Simulation summary

Within DFT-LDA, ZrAu4S4 (I-42m) is found to have a calculated band gap Eg of 0.00 eV.
Pt7Fe2 (P-31m) was studied in OFR2, where its calculated band gap Eg equals 0.00 eV.
Within HSE06 hybrid DFT, HfNb4 (C2/m) (on the lattice of TiNb4) is found to have a calculated band gap Eg of 0.00 eV.
Within HSE06 hybrid DFT, Ni2PdCoSi4 (Pm) (biaxially strained by +3% in the (001) plane, cell otherwise fixed) is found to have a calculated band gap Eg of 0.00 eV.
AlIn3ScN5 (Imm2) (+1% equibiaxial strain in (001)) was studied in r2SCAN meta-GGA, where its calculated band gap Eg equals 0.88 eV.
SrAsF (Cmcm) was studied in DFT-LDA, where its calculated band gap Eg equals 0.00 eV.
Ga2TaSbO8 (Cmmm) (at 6 GPa) was studied in r2SCAN0, where its calculated band gap Eg equals 4.70 eV.
Within r2SCAN meta-GGA, Y4SeTe5 (C2/m) is found to have a calculated band gap Eg of 0.00 eV.
Within mBJ, LiBGeO4 (I-4) (+0.5% equibiaxial strain in (110)) is found to have a calculated band gap Eg of 7.09 eV.
Within HSE06 hybrid DFT, CuNbO3 (C2/m) (+3% uniaxial strain along [100]) is found to have a calculated band gap Eg of 2.35 eV. As measured, unstrained CuNbO3 (C2/m) has a band gap of 2.0 eV (approximate value).
Within HSE06 hybrid DFT, HgSn4PbSe6 (P2/m) is found to have a calculated band gap Eg of 0.00 eV.
PbZrO3 (PZO) (R-3c) was studied in v2-sregTM, where its calculated band gap Eg equals 2.85 eV.
VRh8 (I4/mmm) (at 6 GPa) was studied in HISS, where its calculated band gap Eg equals 0.00 eV.
Within N12-SX, C8H8O2Te2 (P-1) is found to have a calculated band gap Eg of 1.15 eV.
Ru7Mo6 (R-3m) was studied in HLE17, where its calculated band gap Eg equals 0.00 eV.
NiRhCo4 (P-6m2) was studied in HSEsol, where its calculated band gap Eg equals 0.00 eV.